DFT results

formula & symmetry & theory & maximum dynamically screened moment of a d shell in the paramagnetic state [Bohr magnetons] & largest instantaneous d-electron local moment [Bohr magnetons] & mass enhancement factor \\
\hline
V$_{4}$CoSe$_{8}$ & C2/m, #12 & PBEsol+DMFT & 1.294 & 2.165 & 2.561 \\